Calculated properties

[HSE06] N vacancy near the interface of Si3N4 on the polar faces of GaN, 6.0 Å into the GaN from interface 2, the N face, (000-1), of GaN against Si3N4, at a site bonded to 4 Ga (remark: one site in one model): shortest distance across the vacancy, Ga-Ga (charge state +2) = 3.48 Å, largest Hirshfeld spin of one atom, on Ga (charge state +2) = 0.17 μB